Computed values

1. Ti$_2$Nb$_3$N$_5$ [P$\bar{6}$m2]: DFT (PBEsol) magnetic moment per atom 0.1 μ_B/atom
2. Li$_2$CrOCl$_5$ [Cm]: mTASK magnetic moment per atom 0.1 μ_B/atom
3. Co$_4$N [Pm$\bar{3}$m]: DFT-LDA magnetic moment per atom 1.2 μ_B/atom
4. L12 CrPt$_3$: DFT-LDA magnetic moment per atom 0.6 μ_B/atom; vs lab value: saturation moment per atom = 0.545 μB (Cu3Au type, 0 K, ordered state)